Computed values

Q: What does HSE06 give for an As dangling bond (backed by three Ga) with added F near the interface of HfO2 on GaAs(110) (1.1 Å into the GaAs from interface 2, the lower (110) face of GaAs against HfO2) (remark: one site in one model; the passivant doesn't stay bonded at the defect; the defect moves or rebonds away from this site; its depth differs with its charge; this method missed its lab check)?
A: The isotropic hyperfine coupling constant A_iso of the 75As nucleus with the most spin density, charge state -1 is 184.9 MHz.

Task: estimate the HSE06 result for a Ga vacancy near the interface of Al2O3 on As-terminated In0.5Ga0.5As(001) (2.4 Å into the In0.5Ga0.5As from interface 2, the lower As-terminated (001) face of In0.5Ga0.5As against Al2O3, at a site bonded to 4 As) (remark: one site in one model; the defect moves or rebonds away from this site; this method missed its lab check).
Answer: isotropic hyperfine coupling constant A_iso of the 75As nucleus with the most spin density, charge state 0 198.6 MHz

Q: What does HSE06 give for V_Ga close to the interface of Al2O3 on the Ga-terminated (001) face of GaAs (at 3.2 Å into GaAs off interface 1, the cation-terminated GaAs (001) upper face bordering Al2O3, with bonds to 4 As) (remark: one site in one model; the defect moves or rebonds away from this site; this method missed its lab check)?
A: The isotropic hyperfine coupling constant A_iso of the 75As nucleus with the most spin density, charge state +2 is 666.2 MHz.